Computed values

Ta3Mn3Sb2 (Pmm2); rev-vdW-DF2; net spin moment: 0.7 μ_B/atom
Li2NiZrO4 (C2/m); PBE+U; net spin moment: 0.2 μ_B/atom
CoRh (No. 227); GGA-PBE; net spin moment: 1.1 μ_B/atom
Au2CuMn3Sn2 (No. 38); rSCAN; net spin moment: 1.4 μ_B/atom
Bi2Fe4O9 (No. 14); r²SCAN; net spin moment: 0.0 μ_B/atom
AuCoLa2Sb4 (No. 115), (001) in-plane biaxial strain of -1.5%; LDA; net spin moment: 0.2 μ_B/atom
Al2CoIr (No. 123), ε_[100] = +1.6%, uniaxial; GGA-PBE; net spin moment: 0.1 μ_B/atom
CoMnS2 (No. 166), ε_[0001] = -1%, uniaxial; TPSS; net spin moment: 1.4 μ_B/atom
Cr3NSn (No. 166); LDA; net spin moment: 0.0 μ_B/atom
CrMgZn4 (No. 186); GGA-PBE; net spin moment: 0.6 μ_B/atom
Se3Te5V2W2 (No. 156), in the unit cell of W2Mo2Se3Te5; rev-vdW-DF2; net spin moment: 0.1 μ_B/atom
CrNb3O8 (No. 71); GGA-PBE; net spin moment: 0.2 μ_B/atom